With DFT-HSE06, we obtain for the Cd5S3SeTe (100) surface [Imm2, orthorhombic] (4.3 Å film) an average nearest-neighbor distance ⟨dNN⟩ of 2.502 Å, a slab thickness between the outermost nuclei of 6.378 Å and a shortest interatomic distance of 2.448 Å.

With DFT-r2SCAN, we obtain for the Hf2NiC (001) surface [Cmcm, orthorhombic] (10.1 Å film) an average nearest-neighbor distance ⟨dNN⟩ of 2.288 Å, a slab thickness between the outermost nuclei of 8.959 Å and a shortest interatomic distance of 2.130 Å.

With DFT-r2SCAN, we obtain for the Mg3Ir2Ag (110) surface [P4/mmm, tetragonal] (6.7 Å film) an average nearest-neighbor distance ⟨dNN⟩ of 2.658 Å, a slab thickness between the outermost nuclei of 4.711 Å and a shortest interatomic distance of 2.556 Å.

Calculations on a (10-10)-oriented film of TiV2 (about 13 Å thick, with Zn for the outermost V) with DFT-PBEsol yield an average nearest-neighbor distance ⟨dNN⟩ of 2.539 Å, an out-of-plane distance between the outermost atoms of 11.88 Å and a minimum distance d_min from a substitution site to any atom in the rest of the slab of 2.595 Å.

Calculations on the BaCaCuO3 (100) surface [C2/m, monoclinic] (18.6 Å film) with DFT-r2SCAN yield an average nearest-neighbor distance ⟨dNN⟩ of 2.122 Å, a slab thickness between the outermost nuclei of 16.42 Å and a shortest interatomic distance of 1.911 Å.

Calculations on the MgRh4Se8 (001) surface [F-43m, cubic] (15.6 Å film) with DFT-r2SCAN yield an average nearest-neighbor distance ⟨dNN⟩ of 2.457 Å, a slab thickness between the outermost nuclei of 13.55 Å and a shortest interatomic distance of 2.332 Å.

Calculations on a two-dimensional structure of GeTe [P212121, orthorhombic] (1 layer) with rev-vdW-DF2 yield an average nearest-neighbor distance ⟨dNN⟩ of 2.645 Å, an out-of-plane distance between the outermost atoms of 3.483 Å, a lattice parameter along the a axis of 4.701 Å and a cell length b of 8.667 Å.

With DFT-r2SCAN, we obtain for the RhPtPd4 (001) surface [C2/m, monoclinic] (4.2 Å film) an average nearest-neighbor distance ⟨dNN⟩ of 2.658 Å, a slab thickness between the outermost nuclei of 2.434 Å and a shortest interatomic distance of 2.615 Å.

With DFT-PBEsol, we obtain for the Fe4Co (010) surface [Fmmm, orthorhombic] (5.9 Å film) an average nearest-neighbor distance ⟨dNN⟩ of 2.403 Å, a slab thickness between the outermost nuclei of 3.994 Å and a shortest interatomic distance of 2.352 Å.

With DFT-PBEsol, we obtain for the (110) surface of Hf2ZrCo3 [P4/mmm] (4.4 Å film) an average nearest-neighbor distance ⟨dNN⟩ of 2.474 Å, a slab thickness between the outermost nuclei of 2.324 Å and a shortest interatomic distance of 2.466 Å.

Calculations on the (101) surface of Ir8Pt [I4/mmm] (3.5 Å film) with DFT-r2SCAN yield an average nearest-neighbor distance ⟨dNN⟩ of 2.525 Å, a slab thickness between the outermost nuclei of 2.014 Å and a shortest interatomic distance of 2.513 Å.

Calculations on the Hf8Si (100) surface [I4/mmm, tetragonal] (9.3 Å film) with DFT-r2SCAN yield an average nearest-neighbor distance ⟨dNN⟩ of 2.934 Å, a slab thickness between the outermost nuclei of 7.581 Å and a shortest interatomic distance of 2.751 Å.